Calculated properties

Within r²SCAN, a Ga atom (bonded to 5 O; 2.00 Å from the defect) at an O vacancy (charge 0; the missing O was bonded to 4 Ga; nearest metals Ga at 2.0 Å, Ga at 2.1 Å, Ga at 2.3 Å, Ga at 2.3 Å and Ga at 3.1 Å) in amorphous Ga2O3 (remark: not checked against measurements; a learned potential made the glass; with the core hole its sign may differ) is found to have an initial-state Ga 1s binding energy relative to the average for gallium in the defect-free film of -0.07 eV and a Ga 1s BE shift (initial state only, same atom, defective minus pristine) of 0.16 eV.

Within r²SCAN, a Ga atom (bonded to 5 O; 3.51 Å from the defect) at interstitial H (charge -1; as a hydroxyl; nearest metals Ga at 2.4 Å, Ga at 2.6 Å, Ga at 2.8 Å, Ga at 2.9 Å and Ga at 3.1 Å) in amorphous Ga-Zn oxide (Ga:Zn = 2:1) (remark: not checked against measurements; a learned potential made the glass; metals trap two of the electrons; without the cell's charged background, about 0.2 eV higher per unit of positive charge; with the core hole its sign may differ) is found to have an initial-state Ga 1s binding energy relative to the average for gallium in the defect-free film of 0.30 eV and a Ga 1s BE shift (initial state only, same atom, defective minus pristine) of 0.12 eV.